First-principles data

compound	symmetry	case	functional	remark	number of unpaired electrons in the 0 charge state	number of unpaired electrons in the -1 charge state
ordered Mg₀.₂₅Zn₀.₇₅Se	P4̄3m	point defect Ag(Zn), chemically ordered alloy	r2SCAN meta-GGA	the spin is unsure	1	0.0